DFT results

Compound & Space group & Case & Functional & Depth of the S K edge's first peak under the conduction band by the Bethe-Salpeter equation [eV] & Linear dichroism of the S K edge [Mb] \\
\hline
AsSeS & P21/c, #14 & element: S & BSE on r2SCAN & 0.1 & 0.27 \\
CaLaGa3S7 & P21 & element: S, site: S3 & BSE on r2SCAN & 0.2 & 0.15 \\
wallisite (TlPbCuAs2S5) & - & element: S, site: S2 & BSE on r2SCAN & 0.1 & 0.55 \\
SrBi4S7 & Cm, #8 & element: S, site: S2 & BSE on r2SCAN & -0.5 & 0.30 \\
Cu2ZnIn2S5 & C222 & element: S & BSE on r2SCAN & -0.5 & 0.11 \\
Bi2Sn2S5 & Pnma, #62 & element: S & BSE on r2SCAN & -0.7 & 0.19 \\
CaBi4S7 & C2/m, #12 & element: S & BSE on r2SCAN & -0.7 & 0.44 \\
Ba2HfS4 & I4/mmm & element: S, site: S2 & BSE on r2SCAN & -3.8 & 0.10 \\
MgAl2S4 & Pnma & element: S, site: S2 & BSE on r2SCAN & -2.6 & 0.16 \\